Computed values

Crystal & Space group & System & Theory & Remark & Surface energy [J/m2] \\
\hline
Ti3SnO & Pm-3m & (310) surface & r2SCAN & - & 1.41 \\
tetragonal Zr₄MnCu & P4/mcc, #124 & (210) facet & r2SCAN & - & 1.98 \\
MgAl2S4 & Pnma & (100) surface & r2SCAN & - & 0.57 \\
orthorhombic Zr₂W₃Si₄ & Pnma, #62 & (100) facet & r2SCAN & - & 2.10 \\
triclinic Pd₁₃B₂ & P1̄, #2 & (110) facet & r2SCAN & - & 1.69 \\
filled beta-Mn-type Mo₃Re₂C & - & (310) facet & r2SCAN & - & 2.92 \\
monoclinic W₄B₃ & C2/m, #12 & (401̄) facet & r2SCAN & - & 2.82 \\
MnCoB & Fmmm & (103) surface & r2SCAN & - & 2.44 \\
cubic BaTaO₃ & Pm3̄m, #221 & (211) facet & r2SCAN+rVV10 & - & 1.57 \\
monoclinic Rb(O₂)₃ & C2/c, #15 & (201) facet & r2SCAN & perhaps lowered by a distortion & 0.15 \\
HfZr4O & C2/c & (11-1) surface & r2SCAN+rVV10 & - & 2.25 \\
antiperovskite Mg₃SbN & - & (310) facet & r2SCAN & - & 1.09 \\
monoclinic Ca₃AlN₃ & P2₁/c, #14 & (100) facet & r2SCAN & - & 1.03 \\
orthorhombic Mg₂Rh₃Si & Cmmm, #65 & (100) facet & r2SCAN & - & 1.75 \\
monoclinic Sc₂V₂C₃ & C2/m, #12 & (001) facet & r2SCAN+rVV10 & - & 2.29 \\
ThAs2 & Pnma & (111) surface & r2SCAN & - & 1.03 \\
trigonal Ti₃MoIr₂ & P3̄m1, #164 & (011̄4) facet & r2SCAN & - & 3.01 \\
orthorhombic Hf₂ZrAs & Cmcm, #63 & (130) facet & r2SCAN & - & 1.81 \\
cubic TiMoRe₂ & Fm3̄m, #225 & (331) facet & r2SCAN+rVV10 & - & 3.86 \\
tetragonal ZrTaN & P4/nmm, #129 & (001) facet & r2SCAN & - & 1.42 \\
Co2CuGe2 & Pmma & (010) surface & r2SCAN & - & 1.47 \\
triclinic La₁₇LuSc₆O₃₆ & P1, #1 & (011̄) facet & r2SCAN & may be polar & 1.14 \\
tetragonal YRh₂Ge₂ & I4/mmm, #139 & (104) facet & PBEsol & - & 1.48 \\
PrEu2 & I4/mmm & (103) surface & r2SCAN & - & 0.61 \\